monoclinic Au₂N₂C₂SO (Pm, #6), (001) plane strained biaxially by +1% / HSE06+D3 (remark: doubtful: two programs disagree under rVV10) / b-axis lattice constant 6.522 Å / unit-cell parameter c 6.531 Å
tetragonal Pd₂Ag₂Al (I4/mmm, #139) / EAM (force field) (remark: doubtful: it relaxed to a cell whose proportions differ from the given one's by over 8%) / Voigt–Reuss–Hill shear modulus 39.53 GPa / Hill-averaged Young's modulus 107.3 GPa / elastic modulus C11 201.3 GPa / elastic modulus C12 80.42 GPa / elastic modulus C13 106.7 GPa / elastic modulus C33 146.9 GPa
tetragonal Al₄Nb₇Mo (I4/mmm, #139) / DFT-PBEsol (remark: without LO-TO splitting) / highest-frequency Γ mode without LO–TO splitting 320 cm-1
tetragonal gallium(III) selenide (Ga₂Se₃) (I4₁md, #109), (001) plane strained biaxially by +1.2% / evGW0@r²SCAN / computed VBM–CBM gap 3.33 eV [observed: unstrained Ga2Se3 (β, Cc): band gap = 2.04 eV (77 K, indirect, electroabsorption)]
hexagonal SrPt₆B₂ (P6/mmm, #191) / SevenNet-0 (machine-learned potential) / E_form -0.51 eV atom⁻¹
cubic TiTaMnNi (F4̄3m, #216), (001) plane strained biaxially by -0.5% / DFT-r2SCAN / softest optical mode frequency at q = 0 (negative if unstable) 174.8 cm-1
HfIn2Tl (I-4m2) / HISS / elastic modulus C13 49.28 GPa / elastic modulus C33 139.1 GPa / elastic modulus C44 44.04 GPa / Voigt-Reuss-Hill Poisson ratio ν_VRH 0.270 / longitudinal sound velocity vl (polycrystalline) 3.580 km/s / transverse acoustic velocity vT in polycrystalline form 2.011 km/s
monoclinic MgMoSe₄ (C2/c, #15), (010) plane strained biaxially by -3% / rVV10 (remark: without LO-TO splitting) / highest-frequency Γ mode without LO–TO splitting 304 cm-1
rhombohedral Sr₂AuAs (R3̄m, #166) / TPSS / computed VBM–CBM gap 0.15 eV
Sr2CdPbTe4 (P2/m) / DFT-PBEsol / average electron effective mass 0.26 m0
monoclinic CaMgSi₂Ge (Pm, #6) / DFT-PBEsol / volume per atom 22.8 Å3/atom
rhombohedral Ga₃Al₂P₅ (R3m, #160) / DFT-HSE06 / computed VBM–CBM gap 2.28 eV
orthorhombic LaYGa₂ (Amm2, #38) / LAK / volume per atom 27.3 Å3/atom
rhombohedral Ba₃Mg₃AsN₂H₃ (R3, #146) / DFT-r2SCAN / average electron effective mass 0.52 m0
tetragonal Sc₂ZnIn (P4/mmm, #123) / r²SCAN+D3(BJ)-ATM / volume per atom 20.0 Å3/atom
hexagonal AuCuSc₂O₄ (P6̄m2, #187), external pressure of 4 GPa / r²SCANh / computed VBM–CBM gap 3.17 eV
cubic TaRuSb (F4̄3m, #216), +1.2% [001] uniaxial strain / DD-RSH-CAM / computed minimum vertical band gap 2.248 eV
Mn3CrAl2B4 (Cm) / DFT (LDA) / density of states within about 0.4 eV of the Fermi energy 0.631 states/eV per atom / max. atomic spin moment ms 0.000 Bohr magnetons
MgAl2Se4 (P-42m) / r²SCAN+D3(BJ) / softest optical mode frequency at q = 0 (negative if unstable) 93.73 cm-1 / mean phonon thermal conductivity κph at a temperature of 300 K 12.13 W/mK / lattice contribution to the thermal conductivity normal to the c axis at 300 K 14.46 W/mK / c-axis lattice thermal conductivity at 300 K 7.464 W/mK / average κL at 300 K (isotopically pure) 12.77 W/mK
rhombohedral SnGeSTe (R3m, #160), (0001) plane strained biaxially by +0.8% / MACE-MPA-0 (machine-learned potential) / energy relative to the unstrained structure 0.626 meV atom⁻¹ / average of the two in-plane principal stresses (tension taken as positive) 0.456 GPa
rhombohedral NaGdSe₂ (R3̄m, #166), (0001) plane strained biaxially by -1.6% / DFT-PBEsol (remark: without LO-TO splitting) / highest-frequency Γ mode without LO–TO splitting 187 cm-1
AuIn2Sn2Sb (R-3m) / optB88-vdW / density of states within about 0.2 eV of the Fermi energy 0.395 states/eV per atom
orthorhombic NbVO₅ (Pmn2₁, #31), (001) plane strained biaxially by +0.8% / DSH / computed VBM–CBM gap 4.39 eV
tetragonal Au₂ZnSiTe₄ (I4̄, #82) / PET-OMat-S (machine-learned potential) / volume per atom 30.1 Å3/atom